Simulation summary

Task: estimate the r²SCAN result for low-density a-InGaZnO4 (4.75 g/cm³) with interstitial O (charge -2, as an oxide ion, with O bonded to Ga at 2.05 Å, Ga at 2.12 Å, Zn at 2.13 Å, In at 2.15 Å, In at 2.47 Å) (remark: a learned potential made the glass).
Answer: highest harmonic wavenumber of the defect's atoms, with the host held 479 cm-1 and Bader charge of that O -1.34 e

Q: What does r²SCAN give for substitutional F on the O site in amorphous In-Zn-O (In:Zn = 1:5) (q = +1, fluoride, d(F–Zn) = 2.02 Å, 2.02 Å, 2.14 Å) (remark: a learned potential made the glass)?
A: The highest harmonic wavenumber of the defect's atoms, with the host held is 362 cm-1 and the Bader charge of that F is -0.80 e.

Q: What does r²SCAN give for a-In-Ga-Zn-O (In:Ga:Zn = 1:3:2) containing an O_i defect (charge -2, as an oxide ion, with O bonded to Ga at 1.84 Å, Ga at 1.88 Å, Zn at 2.00 Å) (remark: a learned potential made the glass)?
A: The highest harmonic wavenumber of the defect's atoms, with the host held is 628 cm-1 and the Bader charge of that O is -1.33 e.

Q: What does r²SCAN give for fluorine incorporated in place of oxygen in the amorphous Ga2O3 network (charge state +1, F⁻ ion bound to Ga (1.83 Å) and Ga (1.98 Å)) (remark: a learned potential made the glass)?
A: The highest harmonic wavenumber of the defect's atoms, with the host held is 522 cm-1 and the Bader charge of that F is -0.77 e.